## SnFe₈Cs₈Si₁₅O₄₈ [P1]
r2SCAN+U results
remark: the magnetic order is undecided
maximum on-site magnetic moment: 3.83 Bohr magnetons
μ_0M_s: 0.00 T
energy of the lowest non-ferromagnetic order relative to the ferromagnetic state: -17 meV per magnetic atom

## Th-Cu-Cd compound ThCu₄Cd [F-43m], (100) facet
r2SCAN meta-GGA results
specific surface energy: 1.59 J m⁻²

## Fe-Co-Pt compound Fe₄Co₃Pt [Im-3m]
r2SCAN meta-GGA results
crystallographic density Dx: 10.10 g cm⁻³
E_coh per atom: 4.99 eV/atom
DOS(EF): 0.796 per eV per atom

## Al23VTe12S24 [P1], (010) surface
r2SCAN meta-GGA results
r2SCAN energy change on adsorption of NH₃ without dissociation: -2.09 eV

## kesterite ZnAg₂GeS₄ [I-4]
r2SCAN meta-GGA results
crystallographic density Dx: 4.66 g cm⁻³
decomposition energy ΔEd (compound minus competing phases): -14 meV atom⁻¹
E_coh per atom: 3.35 eV/atom
expt.: ZnAg2GeS4 (tetragonal): density = 4.6799 g/cm³ (calculated from X-ray cell)

## Mg₉Sb₂Te₆ [P-42m]
HSE06 hybrid DFT results
theoretical energy gap: 1.61 eV

## GdCd11AsO8S3 [P1]
r2SCAN meta-GGA results
theoretical energy gap: 0.00 eV

## Te₃S₂O₁₅ [C2/c]
r2SCAN+D4 results
crystallographic density Dx: 4.79 g cm⁻³
decomposition energy ΔEd (compound minus competing phases): 42 meV atom⁻¹

## cesium gold telluride (CsAuTe) [Pmma]
HSEsol results
theoretical minimum direct band gap: 1.71 eV
theoretical band gap in the presence of spin-orbit coupling: 1.57 eV
crystallographic density Dx: 6.49 g cm⁻³
decomposition energy ΔEd (compound minus competing phases): -50 meV atom⁻¹

## platinum bismuth antimonide (Pt₅Bi₂Sb₄) [P-3m1], (0001) facet
r2SCAN+D4 results
specific surface energy: 0.37 J m⁻²

## Ag3ZrO4 [C2/m], neutral O vacancy
r2SCAN meta-GGA results
M_tot(with vacancy) − M_tot(pristine): 2 Bohr magnetons

## Pt-In compound Pt₂In₃ [P-3m1]
r2SCAN meta-GGA results
crystallographic density Dx: 12.13 g cm⁻³
decomposition energy ΔEd (compound minus competing phases): 14 meV atom⁻¹
E_coh per atom: 4.31 eV/atom
DOS(EF): 0.21 per eV per atom